Simulation summary

Q: What does transition-state theory on HSE06-D3(BJ)//r²SCAN+rVV10 give for trihydrido(trimethylamine)aluminium adsorbed on a full inhibitor layer of (dimethylamino)trimethylsilane (bound by SiMe3(NMe2) + H* → SiC3H9* + C2H7N; 0.7 per nm²) on methylated amorphous SiO₂ as a model for SiOCH, with 2.8 Si–CH₃ nm⁻² and 1.4 OH nm⁻² (1.45 nm² cell, gas at 10 Pa) (remark: not checked against measurements; one patch of a glass that a learned potential made; the slab may have a lower form; with estimated vibrations)?
A: The log₁₀ of the equilibrium fractional surface coverage of the undissociated molecule at 250 °C, reactions excluded is -7.4.

Q: What does transition-state theory on optB88-vdW//r²SCAN+rVV10 give for MoO2Cl2 adsorbed on a full inhibitor layer of butanethiol (bound by BuSH + OH* → C4H9S* + H2O; 3.8 per nm²) on m-HfO₂(1̄11) with surface hydroxyls present as bridging OH (2.3 nm⁻²) and terminal OH (2.3 nm⁻²) (1.31 nm² cell, gas at 10 Pa) (remark: not checked against measurements; with estimated vibrations)?
A: The log₁₀ of the equilibrium fractional surface coverage of the undissociated molecule at 400 °C, reactions excluded is -5.7.

Q: What does transition-state theory on optB88-vdW//r²SCAN+rVV10 give for tetrakis(dimethylamido)hafnium adsorbed on a full inhibitor layer of (dimethylamino)dimethyl(octyl)silane (bound by SiMe2(nOct)(NMe2) → SiC11H26N* + CH3*; 1.3 per nm²), less one molecule per cell, on bare tungsten(110) (1.48 nm² cell, gas at 10 Pa) (remark: not checked against measurements; with estimated vibrations)?
A: The log₁₀ of the equilibrium fractional surface coverage of the undissociated molecule at 250 °C, reactions excluded is -3.3.

Task: estimate the transition-state theory on optB88-vdW//r²SCAN+rVV10 result for Mo(CO)6 adsorbed on a full inhibitor layer of pyridine (bound by pyridine → C5H4N* + ½ H2; 4.5 per nm²), less one molecule per cell, on clean TiN(100) (1.78 nm² cell, gas at 10 Pa) (remark: not checked against measurements; its electronic state is in doubt; with estimated vibrations).
Answer: log₁₀ of the equilibrium fractional surface coverage of the undissociated molecule at 250 °C, reactions excluded -7.0